Simulation summary

| Compound | Symmetry | Theory | Result |
|---|---|---|---|
| Cd3CaCs4F12 | Im-3m | r2SCAN | me* 0.51 m0 |
| LaCuAl | Pnma | r2SCAN | PDOS(EF) of lanthanum 5d orbitals per eV per atom of La 0.79; PDOS(EF) of lanthanum 4f orbitals per eV per atom of La 0.11; PDOS(EF) of copper 3d orbitals per eV per atom of Cu 0.12; PDOS(EF) of aluminum 3p orbitals per eV per atom of Al 0.66 |
| Cs3B12H12At | R-3m | r2SCAN shifted to the HSE06 gap + SOC | photon energy hν at the 1 per micron onset of direct absorption 4.52 eV; computed absorption onset relative to the band gap 0.09 eV; photon energy hν at the 10 per micron onset of direct absorption 5.39 eV; α_direct at λ = 589 nm 0.00 per μm; ideal solar conversion efficiency of a 0.5 micron thick PV cell without phonon-assisted absorption 0.0 % |
| nickel selenate | C2/c | r2SCAN+U | electron m* at 7° relative to [10−1] 5.1 m0; electron effective mass along [010] 5.8 m0; electron m* at 3° relative to [101] 8.8 m0 |
| Fe3Ta | R3m | r2SCAN | E_form -0.06 eV atom⁻¹ |
| Cr2LiCs3Br9 | P-3m1 | HSE06 | computed Eg 0.38 eV |
| C10H18N2O3 | P2_1 | r2SCAN+rVV10 | Bader volume averaged over C sites 7.6 Å^3; Bader volume averaged over H sites 6.4 Å^3; Bader volume averaged over O sites 15.5 Å^3; Bader volume averaged over N sites 11.1 Å^3 |
| ZnNiCoSc | F-43m | r2SCAN | shortest Co–Zn distance 2.59 Å; shortest Ni–Zn distance 2.59 Å; shortest Sc–Co distance 2.59 Å |
| CaNpO8Se2 | P-1 | r2SCAN+U | mean atoms-in-molecules (AIM) charge on Ca 1.67 e; mean atoms-in-molecules (AIM) charge on Np 2.93 e; mean atoms-in-molecules (AIM) charge on Se 2.09 e; mean atoms-in-molecules (AIM) charge on O -1.10 e |
| InLaCa2Se4 | P2/m | HSE06 | computed min. direct gap 0.95 eV; computed Eg^SOC 0.26 eV; computed spin-orbit-corrected direct band-gap energy 0.95 eV |
| Cu6TiNbS8 | P-4m2 | r2SCAN | mean atoms-in-molecules (AIM) charge on Cu 0.51 e; mean atoms-in-molecules (AIM) charge on Ti 1.66 e; mean atoms-in-molecules (AIM) charge on Nb 1.72 e; mean atoms-in-molecules (AIM) charge on S -0.81 e |
| Ba2Au3Al4Ge | P-4m2 | r2SCAN | reflectivity (450 nm) 51 %; reflectivity (550 nm) 59 %; reflectivity (633 nm) 57 %; reflectivity (650 nm) 58 % |
| InTlMg2 | R-3m | r2SCAN | zz component of the In electric-field-gradient tensor in its principal axis system -14.5 ×10²¹ V/m²; In-site field-gradient asymmetry parameter 0.00; In NQCC (absolute value) 271 MHz; highest-frequency In NQR line 45.2 MHz |
| C8H9BrF3NO | P1 | r2SCAN+rVV10 | computed Eg 4.33 eV |
| Y2AuZn4Ga3 | P-4m2 | r2SCAN | elastic shear modulus 40.8 GPa; Young modulus 107 GPa; Poisson ratio 0.31; ρ_calc 7.71 g/cm³; B 91.5 GPa; universal anisotropy factor AU 0.18 |
| HfRh3B | Pm-3m | r2SCAN | shortest Rh–B distance 2.05 Å; shortest Hf–Rh distance 2.90 Å |